First-principles data

PBEsol predicts that K substituting for La in BaLaAl2O6 in Fm-3m (1 in 4) has a substitution energy of 7.81 eV.

r2SCAN+D3(BJ) gives Bi on the Sr site (Bi_Sr) (6-fold site) in Sr3SiO5 in P4/ncc (1/12 substitution) a substitution energy of 5.96 eV.

r2SCAN+D3(BJ) predicts that P on the S site (P_S) (site 4 of 4) in Sn3VS4Te4 in P3m1 (1/12 substitution) (remark: doubtful: it includes the strain energy of another functional's geometry) has a substitution energy of 1.82 eV.

HSE06 predicts that Fe substituting for Pt in Li2PtH6 in Fm-3m (1 in 8) (remark: doubtful: it includes the strain energy of another functional's geometry) has a substitution energy of 3.61 eV.

r2SCAN+D3(BJ) gives Te substituting for Br in PtBr2I2 in C2/m (1 in 10) a substitution energy of 1.39 eV.

LDA gives Br on the Se site (Br_Se) in ordered Mg0.25Hg0.75Se in P-43m (1/16 substitution) (remark: doubtful: it includes the strain energy of another functional's geometry) a substitution energy of -0.19 eV.

r2SCAN+D3(BJ) predicts that In on the Ti site (In_Ti) (site 2 of 2) in Ti3La4O12 in R-3 (1/6 substitution) has a substitution energy of 7.46 eV.

r2SCAN+SOC gives Pt on the Pb site (Pt_Pb) in PbO2 in Pnma (1/8 substitution) (remark: doubtful: it includes the strain energy of another functional's geometry) a substitution energy of 0.64 eV.

HSE06 predicts that Pt on the Pd site (Pt_Pd) in PdTiTe4 in P-3m1 (1/4 substitution) (remark: doubtful: it includes the strain energy of another functional's geometry) has a substitution energy of -0.42 eV.

HSE06 predicts that Zr on the Hf site (Zr_Hf) in Al8CoHf2 in P4/mmm (1/8 substitution) (remark: doubtful: it includes the strain energy of another functional's geometry) has a substitution energy of -0.46 eV.

PBEsol gives O substituting for F in CrNiF6 in R-3 (1 in 24) a substitution energy of 1.25 eV.

r2SCAN+SOC gives Al substituting for C (site 1 of 3) in Cu2C3S3 in P-1 (1 in 12) (remark: doubtful: it includes the strain energy of another functional's geometry) a substitution energy of 0.36 eV.

PBEsol gives Br on the I site (Br_I) (site 1 of 2) in RuY7I12 in R-3 (1/24 substitution) a substitution energy of -0.48 eV.

MACE-MPA-0 (machine-learned potential) predicts that Ga on the Pd site (Ga_Pd) (11-fold site) in Pd2Si in P31m (1/18 substitution) has a substitution energy of 1.14 eV.

MACE-MPA-0 (machine-learned potential) predicts that Zn on the Al site (Zn_Al) (site 2 of 2) in Al3V12Ge in Pmmm (1/6 substitution) has a substitution energy of 0.61 eV.

PBEsol gives As on the Si site (As_Si) in Ti5Si2Bi in Fmmm (1/8 substitution) a substitution energy of -0.41 eV.

WC gives Sn on the P site (Sn_P) in Al3CuP2Se2 in P-4m2 (1/8 substitution) (remark: doubtful: it includes the strain energy of another functional's geometry) a substitution energy of 2.60 eV.

PBEsol predicts that B on the C site (B_C) in AuZr2C in P63/mmc (1/8 substitution) has a substitution energy of 0.92 eV.

PBEsol predicts that Al on the Se site (Al_Se) in BiSeO3Cl in P212121 (1/4 substitution) (remark: doubtful) has a substitution energy of -2.08 eV.

MACE-MPA-0 (machine-learned potential) predicts that Ag on the Pt site (Ag_Pt) in ZnPtIrMg in F-43m (1/8 substitution) has a substitution energy of 1.07 eV.

PBEsol gives Ga on the Zn site (Ga_Zn) in ZnRh9W2 in P4/mmm (1/4 substitution) a substitution energy of -0.78 eV.

r2SCAN predicts that Al on the In site (Al_In) (site 4 of 5) in Ga2In5Te5Se2 in Cm (1/15 substitution) has a substitution energy of 0.13 eV.

SevenNet-0 (machine-learned potential) gives S on the N site (S_N) in Zr4N in Pm-3m (1/8 substitution) a substitution energy of 1.84 eV.

PBEsol predicts that Sb on the Si site (Sb_Si) (site 4 of 8) in ordered Hf0.375Ti0.625Si in Pm (1/16 substitution) has a substitution energy of 1.99 eV.